We ran HSE06+D3(BJ) on AlTe (F-43m) and found that its density of states within about 0.2 eV of the Fermi level is 0.903 states/eV per atom and its mean Fermi velocity is 5.636 10⁵ m/s.
When Sc₃CoPd₂ (P4/mmm) is calculated with r2SCAN meta-GGA, the density of states within about 0.2 eV of the Fermi level is 0.507 states/eV per atom, the spin polarisation near the Fermi level is 12.31 % and the largest spin moment on one atom is 1.457 μB.
When HfAuAl (P6₃/mmc) is calculated with DFT-LDA, the density of states within about 0.2 eV of the Fermi level is 0.756 states/eV per atom.
We ran r2SCAN meta-GGA on La₂NiZnC (P4/mmm) and found that its density of states within about 0.2 eV of the Fermi level is 0.812 states/eV per atom, its Drude plasma energy (mean over directions) is 4.320 eV, its Drude plasma energy (in the basal plane) is 3.799 eV, its Drude plasma energy (along c) is 5.208 eV, its resistivity times mean free path, ρλ (mean over directions) is 12.58 10⁻¹⁶ Ω m² and its resistivity times mean free path, ρλ (in the basal plane) is 17.05 10⁻¹⁶ Ω m².